Computed values

## Ga₂PSb (#115)
LAK results
remark: doubtful: the result may have an error that comes from the set-up or the analysis
lowest optical-branch frequency at the BZ center (negative for an imaginary mode): 98.01 cm^-1